First-principles data

InAl3P3As in P3m1 | HISS | calculated bandgap energy 2.43 eV
monoclinic Mg1 Mo1 Se4 in C2/c, +1.5% (010) biaxial strain | r²SCAN (remark: doubtful: the gap is so narrow that the bands may be crossed or inverted) | calculated bandgap energy 0.09 eV
monoclinic Ga4 S2 Se1 Te1 in Cm | r2SCAN+rVV10 | calculated bandgap energy 1.30 eV
ZrNbSn in I4/mmm, +3% biaxial strain in the (110) plane, other dimensions held | WC | calculated bandgap energy 0.00 eV
IrCu in P4/nmm | optB86b-vdW | calculated bandgap energy 0.00 eV
monoclinic La1 Sn1 in P21/m | HISS | calculated bandgap energy 0.00 eV
Ti4AuAsO2 in P-6m2 | HSE06 | calculated bandgap energy 0.00 eV
hexagonal Ag3 Ni3 Sn2 in P-6m2 | WC | calculated bandgap energy 0.00 eV